HSE06 gives CsCu3O2 (P-3m1) a birefringence Δn (λ = 193 nm, HSE06 bands) of 0.106 and an index of refraction at λ = 193 nm (HSE06) of 1.67.

HSE06 predicts that SrNdCrO4 (I4mm) has a birefringence Δn (λ = 193 nm, HSE06 bands) of 0.314 and an index of refraction at λ = 193 nm (HSE06) of 2.78.

HSE06 predicts that Gd2H4S (R-3m) has a birefringence Δn (λ = 193 nm, HSE06 bands) of 0.268 and an index of refraction at λ = 193 nm (HSE06) of 2.56.

HSE06 gives scandium trifluoride (ScF3) (Pm-3m) a birefringence Δn (λ = 193 nm, HSE06 bands) of 0.000 and an index of refraction at λ = 193 nm (HSE06) of 1.50.

HSE06 predicts that La2MgMnO6 (R-3) has a birefringence Δn (λ = 193 nm, HSE06 bands) of 0.041 and an index of refraction at λ = 193 nm (HSE06) of 2.42.

HSE06 predicts that CuFeO3 (R-3) has a birefringence Δn (λ = 193 nm, HSE06 bands) of 0.073 and an index of refraction at λ = 193 nm (HSE06) of 1.70.

HSE06 gives YCu3Te3 (R-3) a birefringence Δn (λ = 193 nm, HSE06 bands) of 0.062 and an index of refraction at λ = 193 nm (HSE06) of 1.80.

HSE06 predicts that SmAg3Se3 (R-3) has a birefringence Δn (λ = 193 nm, HSE06 bands) of 0.147 and an index of refraction at λ = 193 nm (HSE06) of 2.06.

HSE06 gives tarapacaite (potassium chromate(VI)) a birefringence Δn (λ = 193 nm, HSE06 bands) of 0.081 and an index of refraction at λ = 193 nm (HSE06) of 2.16.

HSE06 predicts that franklinite (ZFO) has a birefringence Δn (λ = 193 nm, HSE06 bands) of 0.000 and an index of refraction at λ = 193 nm (HSE06) of 2.33.

HSE06 gives SrSmFeO4 (I4mm) a birefringence Δn (λ = 193 nm, HSE06 bands) of 0.152 and an index of refraction at λ = 193 nm (HSE06) of 2.25.

HSE06 predicts that gadolinium zirconate pyrochlore has a birefringence Δn (λ = 193 nm, HSE06 bands) of 0.002 and an index of refraction at λ = 193 nm (HSE06) of 2.71.

HSE06 predicts that calcite-type ferric borate (R-3c) has a birefringence Δn (λ = 193 nm, HSE06 bands) of 0.165 and an index of refraction at λ = 193 nm (HSE06) of 1.63.

HSE06 gives Cs2CrF5 (P4/mmm) a birefringence Δn (λ = 193 nm, HSE06 bands) of 0.010 and an index of refraction at λ = 193 nm (HSE06) of 1.60.

HSE06 gives BaY2O4 (Pnma) a birefringence Δn (λ = 193 nm, HSE06 bands) of 0.026 and an index of refraction at λ = 193 nm (HSE06) of 2.50.

HSE06 gives Li3BiS3 (R-3) a birefringence Δn (λ = 193 nm, HSE06 bands) of 0.254 and an index of refraction at λ = 193 nm (HSE06) of 1.13.

HSE06 gives SrSnTeO6 (P312) a birefringence Δn (λ = 193 nm, HSE06 bands) of 0.090 and an index of refraction at λ = 193 nm (HSE06) of 2.06.

HSE06 gives Ca3SnSe4 (P4/mmm) a birefringence Δn (λ = 193 nm, HSE06 bands) of 0.519 and an index of refraction at λ = 193 nm (HSE06) of 1.93.

HSE06 gives Rb2LiScF6 (Fm-3m) a birefringence Δn (λ = 193 nm, HSE06 bands) of 0.000 and an index of refraction at λ = 193 nm (HSE06) of 1.56.

HSE06 predicts that Na2MnTeO6 (R3) has a birefringence Δn (λ = 193 nm, HSE06 bands) of 0.162 and an index of refraction at λ = 193 nm (HSE06) of 2.01.

HSE06 predicts that lambda-lanthanum borate has a birefringence Δn (λ = 193 nm, HSE06 bands) of 0.135 and an index of refraction at λ = 193 nm (HSE06) of 2.12.

HSE06 predicts that magnesium zirconate (MgZrO3) (R3c) has a birefringence Δn (λ = 193 nm, HSE06 bands) of 0.112 and an index of refraction at λ = 193 nm (HSE06) of 2.57.

HSE06 predicts that YMoF6 (R-3) has a birefringence Δn (λ = 193 nm, HSE06 bands) of 0.004 and an index of refraction at λ = 193 nm (HSE06) of 1.61.

HSE06 gives MgB2O4 (C2/c) a birefringence Δn (λ = 193 nm, HSE06 bands) of 0.030 and an index of refraction at λ = 193 nm (HSE06) of 1.75.